Zr3RuRh2 [#164] by LDA => density of states within about 0.2 eV of the Fermi energy 0.891 states/eV per atom
2H-TaSe2, hafnium atom occupying a tantalum lattice site, 1 in 8 by vdW-DF-C09 (remark: doubtful: the cells may differ in a second way, such as a distortion that only some of them made, so their differences needn't come from the stated change) => density of states within about 0.4 eV of the Fermi energy 0.614 states/eV per atom